Task: estimate the rev-vdW-DF2 result for SiH₂OC(CH₃)(CHC(CH₃)(O))* → acac* + SiH₂* on Ru(10-15) (acac: acetylacetonate) (remark: this method missed its lab check; only an estimate, as no saddle converged).
Answer: activation barrier from the adsorbed reactant 0.35 eV

Q: What does r2SCAN+rVV10//rev-vdW-DF2 give for the reaction SiClOCH(CH3)2* → CH3CH(CH3)O* + SiCl* on Si-terminated C49-TiSi2(021) (axes a < c < b) (remark: the same calculation in rev-vdW-DF2 missed its lab check)?
A: The activation barrier from the adsorbed reactant is 0.47 eV.

Task: estimate the RPBE//rev-vdW-DF2 result for Ti(NH₃)F₃(a) → Ti(NH₂)F₃(a) + H(a) on TiN(100)-N/Ti.
Answer: activation barrier from the adsorbed reactant 0.71 eV

Q: What does rev-vdW-DF2 give for the reaction WO(OH)Cl2* → WO2Cl2* + H* on W(110) (remark: this method missed its lab check)?
A: The activation barrier from the adsorbed reactant is 0.57 eV.

Q: What does r2SCAN+rVV10//rev-vdW-DF2 give for the reaction cyclo[CCHCHCHCHCH]* → cyclo[CCCHCHCHCH]* + H* on Mo/N-terminated β-Mo2N(001) (remark: the same calculation in rev-vdW-DF2 missed its lab check)?
A: The activation barrier from the adsorbed reactant is 0.45 eV.

Q: What does optB88-vdW//rev-vdW-DF2 give for the elementary step *SiH₃N(C(CH₃)(NCH(CH₃)₂))(CH(CH₃)₂) → *SiH₃ + *iPr-amd on the Si termination of CoSi₂(111) (iPr-amd: N,N'-diisopropylacetamidinate) (remark: the same calculation in rev-vdW-DF2 missed its lab check)?
A: The activation barrier from the adsorbed reactant is 0.79 eV and the energy of the transition state relative to the gas-phase reactant is -0.31 eV.

Task: estimate the r2SCAN+rVV10//rev-vdW-DF2 result for CH₃NCH₂(a) → CH₃NCH(a) + H(a) on Ti₅Si₃(0001)-Si/Ti (remark: the same calculation in rev-vdW-DF2 missed its lab check; run without spin, with rev-vdW-DF2's change with spin added; the program warned about an electronic state).
Answer: activation barrier from the adsorbed reactant 0.46 eV and energy of the transition state relative to the gas-phase reactant -2.60 eV

Q: What does rev-vdW-DF2 give for decomposition of surface-bound cyclo[CH(SiI)CHCHCHCH] to surface cyclopentadienyl and surface SiI on CoSi(100) terminated by both Co and Si (remark: this method missed its lab check)?
A: The activation barrier from the adsorbed reactant is 0.87 eV.

Task: estimate the RPBE//rev-vdW-DF2 result for the loss of one H atom from adsorbed CH₃CH₂CH₂CH₂ to the Rh(211) surface, leaving CH₃CH₂CH₂CH* and H*.
Answer: activation barrier from the adsorbed reactant 0.33 eV

Task: estimate the r2SCAN+rVV10//rev-vdW-DF2 result for the surface reaction AlH(CH₃)₂(ads) → Al(CH₃)₂(ads) + H(ads) on Al/Ni-terminated NiAl(110) initially covered with CO at 8.5 per nm² (A = 0.94 nm²) (remark: the same calculation in rev-vdW-DF2 missed its lab check on clean surfaces' barriers).
Answer: activation barrier from the adsorbed reactant 0.22 eV

Q: What does r2SCAN+rVV10//rev-vdW-DF2 give for the reaction Mo(CO)5* → Mo(CO)4* + CO* on Si-terminated Mo3Si(110) (remark: the same calculation in rev-vdW-DF2 missed its lab check; a bond is so stretched that an adsorbate may be little more than its pieces; the saddle is mainly another motion than the bond's breaking)?
A: The activation barrier from the adsorbed reactant is 0.26 eV.

Q: What does r2SCAN+rVV10//rev-vdW-DF2 give for the reaction AlH3I* → AlH3* + I* on Al-terminated γ-TiAl(110) (remark: the same calculation in rev-vdW-DF2 missed its lab check; a bond is so stretched that an adsorbate may be little more than its pieces; the slab's lower magnetic state isn't used)?
A: The activation barrier from the adsorbed reactant is 0.62 eV.